Calculated properties

AsBiOSr₄ in I4mm
functional: PET-MAD-S 1.6 (machine-learned potential)
elastic stiffness c44: 26.59 GPa
ν (Hill average): 0.203
longitudinal sound velocity v_l (polycrystalline): 3.889 km s⁻¹
polycrystalline transverse sound velocity: 2.375 km s⁻¹
Debye temperature derived from elastic moduli: 251.6 K